DFT results

r2SCAN meta-GGA gives RuIrO₃ [#14] a volume of 11.0 Å³ per atom.